DFT results

We ran PBEsol on Si: silicon with 2 Si removed, in charge state −1, structure b60836 and found that its energy from the start is -1.29 eV. We ran PBEsol on HfO2: polar orthorhombic HfO2 with 1 N, 1 Zr and 1 H added, and 1 Hf and 1 O removed, structure 8fb3ec and found that its energy from the start is 0.61 eV.